a-InGaZnO4 (cooling rate 3 K/ps), O atom (bonded to 1 Ga and 3 Zn; 3.99 Å from the defect) at an O vacancy holding two H (charge +2; as one H on metal and a hydroxyl; the missing O was bonded to 2 In, 1 Ga and 1 Zn; nearest metals Ga at 1.9 Å, Zn at 2.1 Å, In at 2.3 Å, In at 2.5 Å and Zn at 3.3 Å); LAK on r2SCAN geometries (remark: such values missed their lab check; a learned potential made the glass); quadrupole coupling C_Q of ¹⁷O 2.15 MHz